DFT results

r2SCAN gives GaMg$_{2}$Ti (P4/mmm) a R(450 nm) of 47 %, a R(550 nm) of 58 %, a R(633 nm) of 57 % and a R(650 nm) of 56 %.